DFT results

With ωB97X-D3(BJ), we obtain for the reactant complex of the gas-phase protolysis MoHCp2(OH) + H2O → MoCp2(OH)2 + H2 (singlet) a molybdenum–hydrogen distance for the bond that the reaction cleaves of 1.66 Å, a Mo–H Mayer BO (bond cleaved in the reaction) of 0.84, a hydrogen–oxygen distance for the bond that the reaction cleaves of 0.99 Å, a H–O Mayer BO (bond cleaved in the reaction) of 0.96, a r(Mo–O) for the bond made in the reaction of 3.82 Å and a Mayer bond order of the Mo–O bond formed in the reaction of 0.03.

With ωB97X-D3(BJ), we obtain for the reactant complex of the gas-phase reaction MoH2Cp2 + Si(OOH)(OSiH3)3 → MoH(OOSi(OSiH3)3)Cp2 + H2 (singlet; second reactant: a molecular model of a hydroperoxide; surface modeled: silica) a molybdenum–hydrogen distance for the bond that the reaction cleaves of 1.67 Å, a Mo–H Mayer BO (bond cleaved in the reaction) of 0.80, a hydrogen–oxygen distance for the bond that the reaction cleaves of 0.99 Å, a H–O Mayer BO (bond cleaved in the reaction) of 0.86, a r(Mo–O) for the bond made in the reaction of 3.54 Å and a Mayer bond order of the Mo–O bond formed in the reaction of 0.00.

Calculations on the gas-phase protolysis MoH2Cp2 + H2O2 → MoH(OOH)Cp2 + H2 with ωB97X-D3(BJ) yield a length of the reacting Mo–H bond in the first reactant of 1.67 Å, a Mayer bond order (MBO) of the reactive Mo–H bond in the first reactant of 0.84, a q_Hirshfeld(Mo) in the first reactant of 0.35 e, a reacting H-O bond distance in reactant 2 of 0.97 Å and a Mayer bond order (MBO) of the reactive H–O bond in the second reactant of 0.98.